Computed values

* SrAg₃Ga (I4mm, no. 107): MACE-MPA-0 (machine-learned potential) (remark: doubtful: it relaxed to a cell whose proportions differ from the given one's by over 8%; without LO-TO splitting) highest optical phonon frequency at Γ 157 1/cm
* Sn₄GeSi₇ (P1, no. 1), Ga_Sn defect (site 2 of 4), substituted fraction x = 1/12: HSEsol mean density of states in a window of roughly ±0.4 eV centred on E_F 0.047 states/eV per atom
* Pd₈AuSn₆ (R3̄, no. 148): HSE06 hybrid DFT mean density of states in a window of roughly ±0.4 eV centred on E_F 0.315 states/eV per atom
* Hf₈C₄N₃ (C2/m, no. 12), N_C⁰ defect (site 2 of 3), supercell size: 30 atoms: r2SCAN meta-GGA average displacement of first-nearest-neighbor atoms away from the defect site 0.013 Å, maximum host-atom displacement 0.031 Å
* Ta₅Ga₂C₃ (R3̄m, no. 166): DFT-LDA mean density of states in a window of roughly ±0.4 eV centred on E_F 0.284 states/eV per atom
* HfNb2WSi2 (Fmm2): r2SCAN meta-GGA atomic volume 16.3 Å³/atom
* hexagonal ZnIn2S4 (P-3m1), Br substituting for S (site 1 of 4), 1 in 24: r2SCAN+D3(BJ) length of lattice vector a 3.906 Å, c-axis lattice parameter 24.81 Å, average bond length at the dopant site (3 nearest neighbors) 2.840 Å, volumetric strain based on volume per atom 1.365 %
* SrNi₂Al₉ (P6/mmm, no. 191), Cu_Ni defect, substituted fraction x = 1/12: HSE06 hybrid DFT substitution energy 1.86 eV
* WSi(110) slab (P4/nmm, no. 129), 11.2 Å thin film: mBEEF mean density of states in a window of roughly ±0.2 eV centred on E_F 0.422 states/eV per atom
* SrCa₂ZnN (Pmmm, no. 47), Ba_Sr defect, substituted fraction x = 1/6: DFT (PBEsol) mean density of states in a window of roughly ±0.4 eV centred on E_F 0.714 states/eV per atom
* YZnPS, neutral Zn vacancy in a sheet, 32-atom cell: GAM calculated widest DOS gap near the Fermi level E_F 1.464 eV, calculated energy separation between the highest filled and lowest empty states 0.000 eV
* zinc-blende BeSe, Sn_Be defect, substituted fraction x = 1/16: evGW0@r2SCAN calculated widest DOS gap near the Fermi level E_F 1.618 eV, calculated energy separation between the highest filled and lowest empty states 1.558 eV; vs measured: undoped BeSe (F-43m): band gap 4.2 eV